| compound | symmetry | method | remark | formation enthalpy [eV/atom] |
|---|---|---|---|---|
| cubic Ba4TeO3 | Pm-3m | r2SCAN | - | -2.1 |
| Hg3BeSeTe3 | Pmm2 | HSE06 | - | -0.3 |
| tetragonal TaV3Rh4 | I4/mmm | r2SCAN | - | -0.4 |
| tetragonal Ag4CuAu3Bi4 | I-42m | r2SCAN | - | 0.1 |
| tetragonal WRh2Al | P4/mmm | PBEsol | - | -0.6 |
| trigonal Pb3Hg3Se5Te | P3m1 | r2SCAN | - | -0.3 |
| tetragonal FePtCu2 | P4mm | r2SCAN | - | -0.1 |
| Nb4C2SeSTe2 | Cm | rVV10 | - | -0.7 |
| cubic PdAl2 | Fm-3m | PBEsol | - | -0.6 |
| tetragonal NiPdAu2Sn8 | I4/mmm | LDA | doubtful: it includes the strain energy of another functional's geometry | -0.2 |
| monoclinic Li2CdTi6C3 | Cm | r2SCAN | doubtful | -0.5 |
| tetragonal AuCu2Zn | P4/mmm | r2SCAN+SOC | - | -0.1 |
| tetragonal Y4Cu2LiAgC2 | I4/mmm | rSCAN | doubtful: it includes the strain energy of another functional's geometry | -0.2 |
| tetragonal Cu4Zn2Al | I4/mmm | PBEsol | - | 0.0 |
| trigonal H2AsPZrO6 | P3m1 | LDA | - | -2.1 |
| monoclinic Fr2AsOCl3F2 | Cm | r2SCAN | - | -1.8 |